We ran r2SCAN on orthorhombic ZrTa2Ru (space group Immm, no. 71) and found that its plasma frequency is 5.39 eV, its rms Fermi velocity is 6.48 ×10⁵ m/s, its resistivity times mean free path is 11.3 ×10⁻¹⁶ Ω m², its lowest plasma frequency is 3.95 eV, its highest plasma frequency is 6.09 eV and its resistivity times mean free path along best axis is 9.09 ×10⁻¹⁶ Ω m².
When tetragonal BaSr3Pd2O4F4 (space group P4mm, no. 99) is calculated with r2SCAN, the plasma frequency is 1.78 eV, the rms Fermi velocity is 2.68 ×10⁵ m/s, the resistivity times mean free path is 64.9 ×10⁻¹⁶ Ω m², the lowest plasma frequency is 0.02 eV, the highest plasma frequency is 2.18 eV and the resistivity times mean free path along best axis is 43.3 ×10⁻¹⁶ Ω m².
When tetragonal Ta2NbAl (space group P4/mmm, no. 123) is calculated with r2SCAN, the plasma frequency is 4.15 eV, the rms Fermi velocity is 4.92 ×10⁵ m/s, the resistivity times mean free path is 15.0 ×10⁻¹⁶ Ω m², the lowest plasma frequency is 3.91 eV, the highest plasma frequency is 4.61 eV and the resistivity times mean free path along best axis is 12.4 ×10⁻¹⁶ Ω m².
When orthorhombic TmAlGe (space group Cmcm, no. 63) is calculated with r2SCAN, the plasma frequency is 4.30 eV, the rms Fermi velocity is 7.42 ×10⁵ m/s, the resistivity times mean free path is 20.8 ×10⁻¹⁶ Ω m², the lowest plasma frequency is 3.54 eV, the highest plasma frequency is 4.93 eV and the resistivity times mean free path along best axis is 15.0 ×10⁻¹⁶ Ω m².